{"compound": "cubic boron nitride", "system": "defect pair of the N vacancy and Be on the B site, charge +1, spin 1/2, about C3v symmetry, nucleus: B with 4 N at 1.55 to 1.57 Å, 2.57 Å from the atom with the most spin, mean of 3 alike, the higher in isotropic coupling's size of 2 such", "method": "DD-PBE0 on HSE06 geometries", "isotropic component of the boron-11 hyperfine interaction [MHz]": 3.29, "dipolar hyperfine coupling T of ¹¹B (A∥ = a_iso + 2T) [MHz]": 0.73, "integrated spin magnetization in the atom's Voronoi volume [electrons]": 0.004}
{"compound": "zinc-blende SiGe", "space_group": "F-43m", "system": "B on Ge's site next to interstitial F, an ordered alloy, charge -1, spin 1/2, about Cs symmetry, nucleus: B with 4 Si at 2.02 to 2.09 Å, part of the defect, 4.92 Å from the atom with the most spin", "method": "PBEsol on HSE06 geometries", "remark": "this charge is never the stable one; probably depends on the cell's size", "isotropic component of the boron-11 hyperfine interaction [MHz]": -0.12, "dipolar hyperfine coupling T of ¹¹B (A∥ = a_iso + 2T) [MHz]": 0.19, "¹¹B nuclear quadrupole coupling eQV_zz/h [MHz]": -0.36, "integrated spin magnetization in the atom's Voronoi volume [electrons]": 0.002}
{"compound": "alpha-gallium nitride", "system": "defect pair of Fe on the Ga site and B on the Ga site, charge -1, spin 2, about C1 symmetry, nucleus: B with 4 N at 1.59 to 1.70 Å, part of the defect, 3.13 Å from the atom with the most spin", "method": "DD-PBE0 on HSE06 geometries", "isotropic component of the boron-11 hyperfine interaction [MHz]": 0.60, "dipolar hyperfine coupling T of ¹¹B (A∥ = a_iso + 2T) [MHz]": 0.78, "¹¹B nuclear quadrupole coupling eQV_zz/h [MHz]": -0.70, "integrated spin magnetization in the atom's Voronoi volume [electrons]": 0.004}